First-principles data

According to rev-vdW-DF2, Ir(111): cyclo[CH(O)CHCHCHCHCH]* → cyclo[CCHCH(O)CHCHCH]* + H* (remark: this method missed its lab check) has an activation barrier from the adsorbed reactant of 1.03 eV.

According to HISS + transition-state theory with r2SCAN prefactors, H_i in a-In-Zn-O (In:Zn = 2:1) (remark: a learned potential made the glass; the activation energy is too high, to judge by measurements) has a standard deviation over samples of the activation energy of the defect's diffusivity (charge +1, 100 to 400 °C) of 0.23 eV.

According to scalar-relativistic CCSD(T), the Cr–Rb pair (neutral atoms, isolated) (lowest electronic state found, relative to the separate atoms) (remark: not checked against measurements) has an interaction energy (0.8 Å apart) of 312.9 eV, an interaction energy (0.9 Å apart) of 193.3 eV, an interaction energy (1.1 Å apart) of 80.83 eV, an interaction energy (1.2 Å apart) of 53.73 eV, an interaction energy (1.3 Å apart) of 36.42 eV and an interaction energy (1.4 Å apart) of 25.17 eV.

At the PBEsol (partly with r2SCAN force constants) + T-matrix and Boltzmann transport level, S_{C} in 3C-carborundum (charge +2, no free-carrier scattering) (remark: the same calculation in r2SCAN missed its lab check on dopants that give free carriers; the defect's scattering is probably a little low; may not be converged in the phonon mesh) shows a lattice thermal conductivity at 300 K (1e17 defects/cm³) of 482 W/(m K), a lattice thermal conductivity at 300 K (1e18 defects/cm³) of 476 W/(m K), a lattice thermal conductivity at 300 K (1e19 defects/cm³) of 433 W/(m K), a lattice thermal conductivity at 300 K (1e20 defects/cm³) of 294 W/(m K) and a lattice thermal conductivity at 300 K (1e21 defects/cm³) of 150 W/(m K).

According to HSE06 (partly with r2SCAN force constants) + T-matrix and Boltzmann transport, Sb on Si's site in β-Si3N4 (P63/m) (charge -1, Sb relaxed off the site, like an interstitial beside a vacancy, no free-carrier scattering, 1e20 defects/cm³, averaged over directions) (remark: the same calculation in r2SCAN missed its lab check on dopants that give free carriers; the defect's scattering is probably a little low; this method makes the pure crystal's conductivity far too high) has an added thermal resistivity at 300 K of 11 m K/kW.

According to HSE06-D3(BJ)//r2SCAN+rVV10, the reaction Li(NMe3)* + F* → Li vacancy + LiF(NMe3)(g) at a top Li atom (originally bonded to 5 F) on LiF (100) surface (1.18 nm² cell) (remark: not checked against measurements) has a desorption energy of the etch product of 4.01 eV.

At the CCSD(T)//ωB97X-D3(BJ) level, the removal of one chlorine atom from an isolated TiFCl molecule to leave TiF (remark: not checked against measurements) shows a bond dissociation energy at 0 K of 5.08 eV.

At the PBE0-D3(BJ) level, gaseous Sc(nPr)3 shows a dipole moment of 0.59 D, a HOMO energy of -5.83 eV, a calculated HOMO-LUMO gap of 5.34 eV, a zero-point energy of 721.2 kJ/mol, a standard entropy at 298 K of 518 J/(mol K) and a harmonic wavenumber of the strongest infrared band of 2630 cm-1.

At the rev-vdW-DF2 level, the band of the Ge-H stretch of GeH bonded to three Si (one mode per cell) at the reacting site after the step AsH3(g) → AsH2* + H* (at neighbouring atoms of two dimers in one row (bare Ge and bare Ge)) on bare Si(001)-2×1 (2.4 nm² cell) (remark: the product may have lower forms) shows a harmonic wavenumber of 1996 cm-1.

According to HSE06 on r2SCAN+rVV10 geometries, Al-doped polar orthorhombic (Pca2_1) ZrO2 with Al on 6.25% of cation sites, compensating vacancies on 1.56% and uncompensated vacancies on 3.12% of the O sites (stress-free, one quasi-random Zr30Al2O61 cell, uniform polarization reversal with oxygen crossing the cation planes, through Pbcm) (remark: not checked against measurements) has a switching barrier of 166.4 meV per formula unit.

According to LAK + Boltzmann transport with a constant relaxation time, Ta2AlC MAX phase (P63/mmc) (r2SCAN structure) (remark: the same calculation in r2SCAN missed its lab check on Hall coefficients for a constant mean free path; so anisotropic that a polycrystal's value can lie far from the mean) has an ordinary weak-field Hall coefficient at 295 K (negative if electron-like) (field along a) of -4.70 ×10⁻¹⁰ m³/C, an ordinary weak-field Hall coefficient at 295 K (negative if electron-like) (field along c) of -0.455 ×10⁻¹⁰ m³/C and an ordinary weak-field Hall coefficient at 295 K (negative if electron-like) (averaged over directions) of -3.29 ×10⁻¹⁰ m³/C.

At the r2SCAN+rVV10 level, a nonpolar o-phase (Pbcn) Hf0.5Zr0.5O2 (111) film with 5 layers of metal ions and vacuum on both sides (indexed on a 4.9 × 5.7 × 5.2 Å cell, Hf and Zr in alternate planes, at +1.5% biaxial strain, bare) (remark: not checked against measurements; the k-mesh can miss a band edge) shows an ionisation energy (face with the higher vacuum level) of 6.94 eV, an ionisation energy (face with the lower vacuum level) of 6.83 eV, an electron affinity (face with the higher vacuum level) of 2.72 eV, an electron affinity (face with the lower vacuum level) of 2.60 eV and a calculated band gap (counting any surface states) of 4.22 eV.

At the r2SCAN meta-GGA level, a regular Si-Si bond near the interface of nitrided SiO2 on Si(001) (1.2 Å into the Si from interface 1, total charge 0, reaction: Si-Si + H2O → Si-OH + H-Si) (remark: one path at one site in one model; only H's modes are counted; not checked against measurements) shows a zero-point correction to the forward barrier (with hydrogen) of -0.184 eV, a zero-point correction to the forward barrier (with deuterium) of -0.130 eV, a zero-point correction to the reverse barrier (with hydrogen) of -0.074 eV, a zero-point correction to the reverse barrier (with deuterium) of -0.052 eV, a zero-point correction to the reaction energy (with hydrogen) of -0.110 eV and a zero-point correction to the reaction energy (with deuterium) of -0.078 eV.

According to r2SCAN meta-GGA, an O atom (bonded to 2 In and 2 Zn; 2.94 Å from the defect) at an O vacancy (charge 0; the missing O was bonded to 4 In; nearest metals In at 1.9 Å, In at 2.2 Å, In at 2.6 Å, In at 2.7 Å and Zn at 3.2 Å) in amorphous multicomponent oxide with In, Ga and Zn cations in a mole ratio of 2:1:1 (remark: such values missed their lab check; a learned potential made the glass) has a quadrupole coupling C_Q of ¹⁷O of 3.04 MHz and a field-gradient asymmetry η of 0.88.

At the DFT (PBEsol) level, the Σ51 (117)[1-10] symmetric tilt grain boundary in diamond-cubic C (remark: from thin grains and few k-points, so it can be tenths of an eV off; a lower structure may exist; the cell has a built-in field) shows a highest occupied level relative to the bulk valence band maximum of -0.36 eV and a lowest empty level relative to the bulk conduction band minimum of -0.64 eV.

At the transition-state theory on ωB97M-V//r2SCAN+rVV10 level, (cyclopentadienyl)tris(dimethylamido)hafnium adsorbed on dried amorphous SiO2, with strained, exposed Si and 1.4 free OH per nm² (1.45 nm² cell) (remark: not checked against measurements; one patch of a glass that a learned potential made; the adsorbed molecule has a nearly broken bond; the slab has a lower form) shows a Arrhenius activation energy of molecular desorption (250 °C) of 3.57 eV, a log10 of the rate constant of molecular desorption in s⁻¹ (150 °C) of -19.3, a log10 of the rate constant of molecular desorption in s⁻¹ (250 °C) of -11.1, a log10 of the rate constant of molecular desorption in s⁻¹ (350 °C) of -5.6 and a log10 of the rate constant of molecular desorption in s⁻¹ (450 °C) of -1.7.

According to ωB97X-D3(BJ), gaseous TeI4⁺ (doublet, rearranged, cation of: tellurium tetraiodide) has a shortest Te-I distance of 2.588 Å.

At the r2SCAN meta-GGA level, P_{i} in zircon-type hafnium(IV) silicate shows a Bader charge of the P atom (defect charge +5) of 3.89 e, a Bader charge of the P atom (defect charge +3) of 2.29 e, a Bader charge of the P atom (defect charge +1) of 0.95 e, a Bader charge of the P atom (defect charge -1) of -0.58 e, a Bader charge of the P atom (defect charge -3) of -1.67 e and a Bader charge of the P atom (defect charge -5) of -1.90 e.

At the one-shot HSE06 on r2SCAN+rVV10 orbitals and geometries level, a freestanding (-111)-oriented monoclinic HfO2 (P21/c) thin film with a thickness of 6 cation layers (bare, doped with 1 Ba for Hf and 1 O vacancy per 44 Å² cell, dopants in the second cation layer) (remark: the same calculation in r2SCAN+rVV10 missed its lab check) shows a segregation energy from the film's middle (negative if favorable) of -0.272 eV per Ba.

According to transition-state theory on r2SCAN+rVV10, bis(ethylcyclopentadienyl)ruthenium adsorbed on a full inhibitor layer of 1,3-dimethylimidazol-2-ylidene (bound by IMe → C5H7N2* + ½ H2; 3.4 per nm²) on bare Cu(111) (1.48 nm² cell, gas at 10 Pa) (remark: not checked against measurements; with estimated vibrations) has a log10 of the equilibrium fractional coverage by the intact molecule, ignoring reactions (250 °C) of -8.1.

At the r2SCAN meta-GGA level, an O atom (bonded to 2 Ga and 1 Zn; 3.17 Å from the defect) at interstitial H (charge +1; as a hydroxyl; nearest metals In at 2.6 Å, Zn at 2.7 Å, Zn at 2.7 Å, Zn at 2.7 Å and Ga at 3.3 Å) in reduced-density amorphous InGaZnO4 (ρ = 5.24 g cm⁻³) (remark: not checked against measurements; a learned potential made the glass; without the cell's charged background, about 0.2 eV higher per unit of positive charge; with the core hole its sign may differ) shows an initial-state O 1s binding-energy shift (relative to its element's mean in the defect-free film) of 0.40 eV and an initial-state O 1s binding-energy shift (relative to the same atom without the defect) of -0.02 eV.

According to ωB97X-D3(BJ), an intermediate of the gas-phase ligand exchange Ir(MeCp)(chd) + AlCl3 → Ir(chd)Cl + Al(MeCp)Cl2 (singlet, with both the old and the new bonds; chd: 1,3-cyclohexadiene) has an entropy at 298 K and 1 bar relative to the separated reactants of -190.0 J/(mol K), a Ir-Cl distance (additional bond between the two reactants) of 2.56 Å, a Ir-Cl Mayer bond order (additional bond between the two reactants) of 0.30 and a total Hirshfeld charge on the first reactant's atoms of 0.14 e.

According to ωB97M(2)//PBE0-D3(BJ), the gas-phase reaction [TaF5]2 → 2 TaF5 (remark: not checked against measurements) has a dissociation enthalpy at 298 K of 114.3 kJ/mol.

According to DD-r2SCAN, Rh on Hf's site in monoclinic HfO2 (P21/c) (net spin 1 μB at charge -2 and 0 μB at charge -3, in a metastable form at charge -2) (remark: the host also self-traps holes; such values missed their lab check) has an emission width at 0 K (hole capture at charge -3) of 0.49 eV.

According to optB88-vdW//rev-vdW-DF2, SiHI2* → SiHI* + I* on Si-terminated TiSi(210) (b < c < a) (remark: not checked against measurements; a bond is so stretched that an adsorbate may be little more than its pieces) has a reaction energy (each species adsorbed separately) of 0.00 eV.

At the DFT-LDA level, the AbC BaC structure of the antiparallel (AP) bilayer with HfS2 above ZrS2 (sites lettered from the bottom, anions in capitals, strained to a common lattice) (remark: not checked against measurements) shows a valence band maximum relative to the vacuum above of -6.434 eV and a conduction band minimum relative to the vacuum above of -5.641 eV.

According to scalar-relativistic PBE0, the Ca–Ni pair (neutral atoms, isolated) (lowest electronic state found, relative to the separate atoms) (remark: not checked against measurements) has an interaction energy (1.1 Å apart) of 37.42 eV, an interaction energy (1.2 Å apart) of 22.07 eV, an interaction energy (1.3 Å apart) of 12.57 eV, an interaction energy (1.4 Å apart) of 6.844 eV, an interaction energy (1.5 Å apart) of 3.472 eV and an interaction energy (1.6 Å apart) of 1.524 eV.

According to ωB97M-V/SMD//B3LYP-D4 with no outer waters and a literature proton hydration energy, the aqueous half-reaction [Ir(NH3)2(H2O)4]⁴⁺ + e⁻ ⇌ [Ir(NH3)2(H2O)4]³⁺ (remark: this method missed its lab check; the method's mean absolute error on like measurements is 0.49 V) has a standard reduction potential vs SHE of 3.29 V.

At the scalar-relativistic Hartree-Fock level, the Zn–Sb pair (neutral atoms, isolated) (lowest electronic state found, relative to the separate atoms) (remark: not checked against measurements) shows an interaction energy (2.2 Å apart) of 1.500 eV, an interaction energy (2.4 Å apart) of 0.625 eV and an interaction energy (2.6 Å apart) of 0.277 eV.

At the TASK on r2SCAN geometries level, the (110) APB in cubic indium monoantimonide (F-43m) (after sliding sideways from the ideal structure, under 3% tensile strain along the plane's normal, counting the work against that constant stress, repeated every 31 Å) (remark: not checked against measurements) shows a calculated band gap without the fault of 0.158 eV.

At the r2SCAN meta-GGA level, an O atom (bonded to 3 Ga; to 1 In and 2 Ga without the defect; 1.75 Å from the defect) at an O vacancy (charge +2; the missing O was bonded to 1 In and 2 Ga; nearest metals Ga at 1.7 Å, Ga at 2.1 Å, In at 2.8 Å, Zn at 3.0 Å and Ga at 3.4 Å) in amorphous In-Ga-Zn oxide (In:Ga:Zn = 1:4:1) (remark: not checked against measurements; a learned potential made the glass; without the cell's charged background, about 0.2 eV higher per unit of positive charge; with the core hole its sign may differ) shows an initial-state O 1s binding-energy shift (relative to its element's mean in the defect-free film) of 0.57 eV and an initial-state O 1s binding-energy shift (relative to the same atom without the defect) of 0.32 eV.

According to ωB97M-V//ωB97X-D3(BJ), the gas-phase dissociative electron attachment e⁻ + MgEt(NH2) → Mg(NH2) + C2H5⁻ (remark: not checked against measurements) has a thermochemical threshold energy at 0 K of 2.76 eV.